{"formula": "Cu atom dissolved interstitially in amorphous Al₃O₃N", "case": "mean over cells' lowest sites", "xc": "PBEsol on r2SCAN geometries", "remark": "not checked against measurements; a learned potential made the glass; charge or spin leaves the guest in some cells", "transition level above valence band (+2/+1) [eV]": 0.38}
{"formula": "cristobalite-like GeSe₂", "sg": "I4̄2d, No. 122", "case": "substitutional P impurity at the Ge site (P(Ge))", "xc": "r2SCAN+rVV10", "distance from the P atom to its nearest neighbour, Se (charge -1) [Å]": 2.32, "displacement of the P atom from the lattice site (charge -1) [Å]": 0.46}
{"formula": "ScAuSi", "sg": "P6̄m2, No. 187", "case": "r2SCAN structure", "xc": "r2SCAN + SOC", "product ρλ of resistivity and mean free path (constant mean free path, along a) [×10⁻¹⁶ Ω m²]": 108, "product ρλ of resistivity and mean free path (constant mean free path, along c) [×10⁻¹⁶ Ω m²]": 115, "product ρλ of resistivity and mean free path (constant mean free path, from the conductivity's mean over directions) [×10⁻¹⁶ Ω m²]": 110}
{"formula": "first transition state in the aqueous cleavage of the Ga-N bond of Ga(OH)2(H2O)-NHGa(OH)2(H2O) (a cluster model of GaN) by H2O2 (keeping its O-O bond)", "case": "3 further explicit waters, etchant at 1 mol/L, a path on which the metal first binds the new group; at this point: Ga-O forms and H transfer", "xc": "ωB97M-V/SMD//B3LYP-D4", "Ga-N Wiberg bond order (bond to the leaving group)": 0.51, "intrinsic atomic orbital charge on the central Ga [e]": 1.31, "intrinsic atomic orbital charge on the leaving N [e]": -0.95, "Ga-O Wiberg bond order (forming bond)": 0.34}
{"formula": "dissociation of adsorbed Mo(CH₂CCH₂) into Mo* and CH₂CCH₂* on Mo(321)", "xc": "rev-vdW-DF2", "remark": "this method puts whole depositions too far uphill", "reaction energy (each species adsorbed separately) [eV]": 0.01}
{"formula": "reaction 3 Ir(CH2CHCH2)3(g) + 10 SiH2I2(g) → Ir3Si5(s) + 5 SiI4(g) + 9 CH3CHCH2(g) + 11/2 H2(g)", "xc": "CCSD(T) with measured sublimation enthalpies and rev-vdW-DF2's formation energy of the solid", "reaction enthalpy at 298 K [eV]": -11.45}
{"formula": "Si(001)/Si₄O₅N₂ interface", "case": "Si dangling bond (backed by three Si, a model of the Pb1 centre) with added OH near the interface, 1.1 Å into the Si from interface 2", "xc": "HSE06 hybrid DFT", "remark": "one site in one model; shallow levels aren't counted; a lower structure may be missing", "stable charge across the gap of Si [e]": 0.00}
{"formula": "isolated Li⁰–Pt⁰ atom pair", "case": "lowest electronic state found, relative to the separate atoms", "xc": "scalar-relativistic PBE0", "remark": "not checked against measurements", "interaction energy (0.4 Å apart) [eV]": 728.7, "interaction energy (0.45 Å apart) [eV]": 520.9, "interaction energy (0.5 Å apart) [eV]": 379.5, "interaction energy (0.6 Å apart) [eV]": 211.8}
{"formula": "Hf(NMe2)4 adsorbed on β-Si3N4(0001) with 6.0 NH2 and 6.0 NH per nm²", "case": "coverage 0.67 per nm², intact", "xc": "RPA@PBEsol//r2SCAN+rVV10", "remark": "not checked against measurements", "adsorption energy (negative if bound) [eV]": -0.60}
{"formula": "ZrO₂", "sg": "P4₂/nmc, No. 137", "case": "substitutional Si impurity at the O site (Si(O))", "xc": "r2SCAN meta-GGA", "remark": "this charge state isn't settled", "Bader charge of the Si atom (defect charge +6) [e]": 3.32, "Bader charge of the Si atom (defect charge +4) [e]": 2.02, "Bader charge of the Si atom (defect charge -2) [e]": -1.22, "Bader charge of the Si atom (defect charge -3) [e]": -1.26, "Bader charge of the Si atom (defect charge -4) [e]": -1.30}
{"formula": "SiF₃–CH₃ + F⁻(aq) (Si–C cleavage, low-k OSG cluster model)", "case": "1 further explicit water, etchant at 1 mol/L, associative path", "xc": "r2SCAN-D4/SMD//B3LYP-D4", "remark": "this method missed its lab check; no saddle was found, so a constrained structure stands in for it; in ωB97M-V/SMD it lies below a neighboring minimum, so is no barrier from that side; with so few waters the separated reactants lie too high, so the etchant seems too reactive", "Gibbs energy of the first transition state relative to the separated reactants (Si-F forms, 25 °C) [kJ/mol]": 24.0}
{"formula": "quartz (SiO₂)", "sg": "P3₂21, No. 154", "case": "substitutional Ir impurity at the Si site (Ir(Si)), with the pure elements as reservoirs", "xc": "HSE06 hybrid DFT", "remark": "a hybrid suits this metal reservoir poorly; not checked against measurements", "formation energy with Fermi level at valence band top (charge -2) [eV]": 21.17, "formation energy with Fermi level at valence band top (charge -3) [eV]": 28.34, "formation energy with Fermi level at valence band top (charge -4) [eV]": 35.77}
{"formula": "hydrogen interstitial (H_i) in amorphous Ga-Zn oxide with Ga:Zn = 1:5", "case": "charge -1, with H bonded to Zn at 1.68 Å, Zn at 2.01 Å, Zn at 2.16 Å, and 2.55 Å from the nearest O", "xc": "r2SCAN meta-GGA", "remark": "a learned potential made the glass; this method's wavenumbers just missed their lab check", "highest harmonic wavenumber of H [cm-1]": 1367, "Bader charge of H [e]": -0.46}
{"formula": "gaseous Ni(CO)(PF3)", "case": "name: carbonyl(trifluorophosphine)nickel", "xc": "ωB97M-V//ωB97X-D3(BJ)", "remark": "not checked against measurements; the double hybrid and the other functionals disagree", "vertical ionization energy [eV]": 7.88, "adiabatic ionization energy [eV]": 7.19, "vertical electron affinity [eV]": 0.37, "adiabatic electron affinity [eV]": 0.64, "anion vertical detachment energy [eV]": 0.94}
{"formula": "amorphous HfO₂ with 6.7 OH/nm²", "case": "inhibitor layer of isopropanol (bound by iPrOH + OH* → C3H7O* + H2O), 1.19 nm² cell", "xc": "rev-vdW-DF2//r2SCAN+rVV10", "remark": "r2SCAN+rVV10 missed its lab check on layers' densities and losses; one patch of a glass that a learned potential made", "reaction energy per added molecule (from 0 to 0.8 per nm²) [eV]": -0.16, "reaction energy per added molecule (from 0.8 to 1.7 per nm²) [eV]": -0.22, "reaction energy per added molecule (from 1.7 to 2.5 per nm²) [eV]": -0.18, "reaction energy per added molecule (from 2.5 to 3.3 per nm²) [eV]": 0.13, "reaction energy per added molecule (from 3.3 to 4.2 per nm²) [eV]": -0.05}
{"formula": "product complex of the gas-phase ligand exchange Ni(CH2CHCH2)Cp + SiH3N(CH3)2 → Ni(N(CH3)2)Cp + SiH3CH2CHCH2", "case": "singlet", "xc": "ωB97M-V//ωB97X-D3(BJ)", "remark": "not checked against measurements", "enthalpy at 298 K relative to the separated reactants [kJ/mol]": 54.5}
{"formula": "h-BN", "sg": "P63/mmc", "case": "vacancy of N, at the measured lattice, charge 0, spin 1/2, about Cs symmetry, nucleus: N with 3 B at 1.43 to 1.46 Å, 3.78 Å from the atom with the most spin, mean of 2 alike", "xc": "r2SCAN on HSE06 geometries", "quadrupole coupling eQVzz/h of ¹⁴N [MHz]": 0.57, "net spin on the atom (in its Voronoi cell) [electrons]": 0.011}
{"formula": "fluorite-type PtGa₂", "case": "(111) top surface, current along [10-1], single crystal with fully diffuse surfaces", "xc": "r2SCAN + a Boltzmann size-effect model", "remark": "not checked against measurements; its bulk resistivity comes from a calculation that missed its lab check", "thin-film resistivity at 295 K (5 nm thick) [μΩ cm]": 19.3, "thin-film resistivity at 295 K (10 nm thick) [μΩ cm]": 14.8, "thin-film resistivity at 295 K (20 nm thick) [μΩ cm]": 12.6}
{"formula": "glassy InGaZnO₄", "case": "Zn atom (bonded to 4 O; 3.88 Å from the defect) (the lower in coupling of 2 such) at an O vacancy holding one H (charge -1; as H on metal; the missing O was bonded to 1 In and 3 Ga; nearest metals Ga at 2.0 Å, Ga at 2.2 Å, Ga at 2.5 Å, In at 2.5 Å and In at 2.9 Å)", "xc": "HSE06 on r2SCAN geometries", "remark": "such values missed their lab check; a learned potential made the glass; metals trap two of the electrons, and in HSE06 such forms are almost never as stable as charge +1", "quadrupole coupling C_Q of ⁶⁷Zn [MHz]": -11.1}
{"formula": "H-covered Si(001)-2×1", "case": "reaction Si2H6(g) + H* → SiH3* + SiH4(g) (exchange with a surface group; the molecule's Si atom gives one of its own H atoms to the leaving group, and takes the surface's) at a surface Ge atom next to Si, 2.36 nm² cell", "xc": "transition-state theory on r2SCAN+rVV10", "remark": "not checked against measurements; a higher saddle may lie on the way", "log10 of the rate of crossing the barrier in s⁻¹ (from the gas at 1 Torr, per free site, 400 °C)": -9.0, "log10 of the rate of crossing the barrier in s⁻¹ (from the gas at 1 Torr, per free site, 600 °C)": -6.2, "log10 of the rate of crossing the barrier in s⁻¹ (from the gas at 1 Torr, per free site, 800 °C)": -4.4, "log10 of the rate of crossing the barrier in s⁻¹ (from the gas at 1 Torr, per free site, 1000 °C)": -3.1, "log10 of the rate constant of crossing the barrier in s⁻¹ (from the adsorbed state, 400 °C)": -0.7, "log10 of the rate constant of crossing the barrier in s⁻¹ (from the adsorbed state, 600 °C)": 2.5}
{"formula": "H interstitial near the amorphous SiO₂/amorphous InGaZnO₄ interface", "case": "0.3 Å into the amorphous SiO2 from interface 2, bonded to 1 O at charge +1, bonded to 1 In + 1 Zn at charge -1", "xc": "HSE06 hybrid DFT", "remark": "one site in one model", "net spin moment (charge state -1) [μB]": 0.00, "length of the H atom's shortest bond, to Zn (charge state -1) [Å]": 1.796, "intrinsic atomic orbital (IAO) charge of the H atom (charge state -1) [e]": -0.31}
{"formula": "a-In–Ga–Zn–O with cation ratio In:Ga:Zn = 1:3:6", "case": "Zn atom (bonded to 4 O at 1.88 to 2.02 Å), defect-free, quenched sample 3", "xc": "r2SCAN meta-GGA", "remark": "such values missed their lab check; a learned potential made the glass; the sign means little, as η is near 1", "quadrupole coupling C_Q of ⁶⁷Zn [MHz]": 20.7, "field-gradient asymmetry η": 0.90}
{"formula": "atomic H on the stepped Ir(211) surface", "case": "the most weakly bound atom of an adsorbed layer of 9.6 H atoms/nm² (7 per cell), with the others left on the surface, most stable site", "xc": "rev-vdW-DF2", "vibrational frequency of H in the fixed host (lowest of three modes) [cm⁻¹]": 577, "vibrational frequency of H in the fixed host (middle of three modes) [cm⁻¹]": 925, "vibrational frequency of H in the fixed host (highest of three modes) [cm⁻¹]": 1409}
{"formula": "3C-SiC (space group F-43m) with 1.56% of the C atoms replaced by P (7.6×10²⁰ cm⁻³)", "case": "periodic array of neutral dopants, at the undoped r2SCAN lattice, no spin-orbit coupling", "xc": "HSE06 on r2SCAN geometries", "remark": "this method missed its lab check", "optical effective mass (undoped host with as many electrons in rigid bands) [m_e]": 0.335, "unscreened plasma energy (undoped host with as many electrons in rigid bands) [eV]": 1.76}
{"formula": "non-crystalline HfO₂ on top of a single WS₂ monolayer", "case": "Hf atom (bonded to 6 O at 1.95 to 2.43 Å; 2.0 Å from the defect's centre; 2.2 Å into the amorphous HfO2 from the interface) at an O dangling bond (backed by two Hf) (charge -1; 1.2 Å into the amorphous HfO2 from the interface) in a stack", "xc": "PBEsol ΔSCF on HSE06+D3(BJ) geometries", "remark": "atoms' shifts narrowly missed their lab check; one small model of the interface; the frozen core made Hf's shifts 21% too large in test molecules", "core-level Hf 4f binding-energy shift (relative to the mean line inside the amorphous HfO2 without the defect) [eV]": -0.52, "initial-state part of the Hf 4f shift (relative to the mean line inside the amorphous HfO2 without the defect) [eV]": -0.54, "final-state (screening) part of the Hf 4f shift (relative to the mean line inside the amorphous HfO2 without the defect) [eV]": 0.02}
{"formula": "TiAl", "sg": "P4/mmm", "case": "free-standing 0.7 nm thick (110) film, indices of the four-atom cell, 5 atomic layers, both faces Al-terminated, 300 K, current along [1-10]", "xc": "PBEsol on rescaled r2SCAN geometries", "remark": "not checked against measurements; functionals differ widely on its moments", "ballistic conductance per width [G₀/nm]": 8.68, "ballistic conductance per cross-sectional area [×10¹⁵ S/m²]": 0.963, "ratio to the bulk's ballistic conductance per area": 1.08, "ratio to the bulk's conductivity (at the same constant relaxation time)": 1.05}
{"formula": "gas-phase dissociative ionization e⁻ + SbPhCl2 → SbPhCl⁺ + Cl + 2 e⁻", "xc": "r2SCAN-D4//ωB97X-D3(BJ)", "remark": "not checked against measurements", "thermochemical threshold energy at 0 K [eV]": 10.74}
{"formula": "gaseous CoBr", "case": "name: cobalt monobromide", "xc": "PBE0-D3(BJ)//ωB97X-D3(BJ)", "remark": "not checked against measurements; a ground state's spin is unsure", "adiabatic electron affinity [eV]": 1.48, "anion vertical detachment energy [eV]": 1.62}
{"formula": "one adsorbed Au atom on an Ag(111) substrate", "xc": "r2SCAN+rVV10", "remark": "this method missed its lab check on metal adatoms", "adsorption energy from the free atom (negative if bound) [eV]": -3.099}
{"formula": "reaction C2H4* → 2 CH2* on Si/Ti-terminated C54-TiSi2(131) (axes a < b < c)", "xc": "harmonic transition-state theory on optB88-vdW//rev-vdW-DF2", "remark": "the same calculation in rev-vdW-DF2 missed its lab check on barriers", "log10 of the forward rate constant in s⁻¹ (200 °C)": -0.4, "log10 of the forward rate constant in s⁻¹ (300 °C)": 2.0, "log10 of the forward rate constant in s⁻¹ (400 °C)": 3.8, "log10 of the backward rate constant in s⁻¹ (300 °C, per site at unit coverages)": -1.7, "log10 of the reaction probability per collision from the gas (300 °C)": -4.3}
{"formula": "SiGe (F-43m) with Al on 3.7% of the Si sites (8.7×10²⁰ cm⁻³)", "case": "ordered alloy, periodic array of neutral dopants, at the undoped r2SCAN lattice, no spin-orbit coupling", "xc": "r2SCAN meta-GGA", "remark": "not checked against measurements", "band velocity relative to the undoped band's (corrected for the array's band folding, at the Fermi surface)": 0.98, "spectral weight kept by the unfolded band (at the Fermi surface) [%]": 91, "share of the band on Al (at the Fermi surface) [%]": 3.3, "share of the band on the replaced atom before doping (at the Fermi surface) [%]": 1.5}
{"formula": "gas-phase ion-pair formation e⁻ + Ti(NMe2)(OH)3 → Ti(NMe2)(OH)2⁺ + OH⁻ + e⁻", "xc": "PBE0-D3(BJ)//ωB97X-D3(BJ)", "remark": "not checked against measurements", "thermochemical threshold energy at 0 K [eV]": 9.40}